Calculated properties

an O vacancy near the interface of SiO2 on the polar faces of 4H-SiC, 5.2 Å into the amorphous SiO2 from interface 1, the Si face, (0001), of 4H-SiC against SiO2, total charge 0, reaction: Si-Si + NH3 → Si-NH2 + H-Si
functional: RPBE
remark: one path at one site in one model; an end point may not be fully relaxed; more than one step, with one saddle converged; not checked against measurements
energy of the transition state relative to the final state: 2.11 eV

amorphous In-Zn oxide (In:Zn = 2:1), O atom (bonded to 3 In and 1 Zn at 2.07 to 2.16 Å), defect-free, quenched sample 5
functional: r2SCAN with semicore states
remark: such values missed their lab check; a learned potential made the glass
¹⁷O quadrupolar coupling constant C_Q: -2.14 MHz

the gas-phase abstraction HfCl4 + GeH3 → HfCl3 + GeH3Cl
functional: ωB97M-V//ωB97X-D3(BJ)
remark: this method missed its lab check on transition metals' reaction enthalpies; strong spin-orbit coupling is left out
ΔH of reaction at 298 K: 89.6 kJ/mol
reaction Gibbs energy Δ_rG at 100 °C and 1 bar: 84.7 kJ/mol
reaction Gibbs energy Δ_rG at 200 °C and 1 bar: 83.6 kJ/mol
reaction Gibbs energy Δ_rG at 300 °C and 1 bar: 82.5 kJ/mol
reaction Gibbs energy Δ_rG at 400 °C and 1 bar: 81.5 kJ/mol

ScF3(100) at its fivefold site, reaction Sc(PEt3)2* + 3 F* → Sc vacancy + ScF3(PEt3)2(g) at a top Sc atom (originally bonded to 5 F), A = 1.62 nm² per surface cell
functional: HSE06-D3(BJ)//r2SCAN+rVV10
remark: not checked against measurements; a state may be metastable; includes a rearrangement of the surface; the vacancy's form may be peculiar to r2SCAN+rVV10
E_des of the etch product: 4.53 eV